Simulation summary

* an In vacancy near the interface of Al2O3 on In-terminated InP(001), 1.2 Å into the InP from interface 1, the upper cation-terminated (001) face of InP against Al2O3, at a site bonded to 2 O + 2 P: hybrid DFT (HSE06) (remark: one site in one model; a metastable level; the defect moves or rebonds away from this site; this method missed its lab check; includes rebonding) vertical level above valence band of InP (charge 0 to -1) 1.80 eV, relaxation energy after the vertical transition (charge 0 to -1) 0.70 eV, mass-weighted displacement ΔQ between the charge states (0/-1) 22.6 amu^½ Å